Simulation summary

Within r2SCAN+SOC, the (110) surface of La5SnTe4 (lanthanum tin telluride) (No. 87) (14.4 Å thin film) is found to have a work function of 2.61 eV.
Within DFT-HSE06, the neutral O vacancy (V_O) (site 1 of 2) in RuAgBi2O6 (ruthenium silver bismuth oxide) (No. 146) (30-atom supercell, elemental reference states) (remark: doubtful: it includes the strain energy of another functional's geometry) is found to have a formation energy of 2.25 eV.